r²SCAN ΔSCF on r²SCAN+rVV10 geometries run on dehydrated a-SiO₂ (strained, exposed Si sites, 1.4 free OH nm⁻²), N atom (in C8H24N4Ta; bonded to 2 C and Ta; accepting an H bond from O; one of 4 alike) of reacted Ta(NMe2)5 (split into C8H24N4Ta (on O) and C2H6N (on Si)), coverage = 0.69/nm2 (remark: not checked against measurements; one small patch, and a learned potential made the glass; the surface is metastable, as it has a lower form; other products may be lower) finished: core-level N 1s binding-energy shift (relative to N bonded to 2 C and Ta in gaseous Ta(NMe2)5, the mean over its unlike such atoms) = 0.62 eV, initial-state part of the N 1s shift (relative to N bonded to 2 C and Ta in gaseous Ta(NMe2)5, the mean over its unlike such atoms) = 1.28 eV, final-state (screening) part of the N 1s shift (relative to N bonded to 2 C and Ta in gaseous Ta(NMe2)5, the mean over its unlike such atoms) = -0.66 eV
PBEsol ΔSCF on r²SCAN+rVV10 geometries run on clean (001) face of TiO₂ in the anatase structure (remark: the real surface's full reconstruction is left out) finished: BE(O 1s) relative to E_vac for interior atoms ~4 Å beneath the surface (single-line experimental calibration) = 535.24 eV